First-principles data

Pd6Zn2B (space group Fm-3m), (111) slab, slab thickness = 9.1 Å by PET-MAD-S 1.6 (machine-learned potential) → specific surface energy 1.40 J/m²
InGa4PAs4 (space group R3m), (11-20) slab, slab thickness = 6.0 Å by DFT-r2SCAN → specific surface energy 0.71 J/m²
Ba5SnS6 (space group C2/m), (010) surface, 19.9 Å film by DFT-PBEsol → specific surface energy 0.62 J/m²
HfTiNi2 (space group R-3m), (11-20) slab, slab thickness = 4.1 Å by r²SCAN+rVV10 → specific surface energy 2.22 J/m²
V5Ni (space group Cmmm), (010) slab, slab thickness = 12.0 Å by DFT-PBEsol → specific surface energy 3.19 J/m²
Sc2BiO (space group P4/nmm), (100) slab, slab thickness = 10.5 Å by DFT-PBEsol → specific surface energy 1.06 J/m²
L10 FeNi (space group P4/mmm), (110) surface, 5.2 Å film by mBEEF (remark: doubtful: it includes the strain energy of another functional's geometry) → specific surface energy 2.36 J/m²
ZnVO3 (space group P-1), (001) surface, 5.0 Å film by MS1 (remark: doubtful: it includes the strain energy of another functional's geometry) → specific surface energy 0.49 J/m²
HoSF (space group P4/nmm), (100) slab, slab thickness = 5.6 Å by DFT-PBEsol → specific surface energy 0.88 J/m²
Hf2ZrIrAu2Al3 (space group Amm2), (010) slab, slab thickness = 5.8 Å by WC (remark: doubtful: it includes the strain energy of another functional's geometry) → specific surface energy 2.16 J/m²
Rh2AgSn2 (space group P4/mbm), (100) surface, 11.3 Å film by DFT-PBEsol → specific surface energy 1.68 J/m²
Pb3Sn2S4Se (space group I4mm), (100) slab, slab thickness = 6.2 Å by DFT-PBEsol → specific surface energy 0.49 J/m²
Pd2AuCu3 (space group P4/mmm), (110) surface, 6.4 Å film by DFT-r2SCAN → specific surface energy 1.45 J/m²
Cs2SrZn2Se4 (space group C2/m), (010) slab, slab thickness = 8.4 Å by PET-OMAD-S (machine-learned potential) → specific surface energy 0.44 J/m²
SrIn8 (space group I4/mmm), (100) slab, slab thickness = 19.6 Å by DFT-HSE06 (remark: doubtful: it includes the strain energy of another functional's geometry) → specific surface energy 0.38 J/m²
FeCo4Ni7 (space group P-1), (001) surface, 18.0 Å film by MEAM (force field) → specific surface energy 1.70 J/m²
Sr3Al2Sn2 (space group Immm), (100) slab, slab thickness = 11.1 Å by DFT-PBEsol → specific surface energy 0.92 J/m²
MgCd2S3 (space group Cmc2_1), (010) slab, slab thickness = 3.5 Å by DFT-HSE06 → specific surface energy 0.33 J/m²
BeZn3S4 (space group I-42m), (100) surface, 10.5 Å film by DFT (LDA) (remark: doubtful: it includes the strain energy of another functional's geometry) → specific surface energy 1.71 J/m²
CoAuIn (space group P3m1), (11-20) slab, slab thickness = 6.7 Å by DFT-PBEsol → specific surface energy 1.00 J/m²
Cu3Sn (space group I4/mmm), (100) slab, slab thickness = 3.8 Å by DFT-PBEsol → specific surface energy 1.16 J/m²
LiLa2TaO6 (space group R-3), (11-20) slab, slab thickness = 8.5 Å by HISS+SOC (remark: doubtful: it includes the strain energy of another functional's geometry) → specific surface energy 1.04 J/m²
La2Ta2O5Se2 (space group I4/mmm), (101) slab, slab thickness = 4.0 Å by DFT-PBEsol → specific surface energy 0.81 J/m²
KAgC2 (space group P4/mmm), (110) slab, slab thickness = 12.0 Å by DFT-r2SCAN → specific surface energy 0.18 J/m²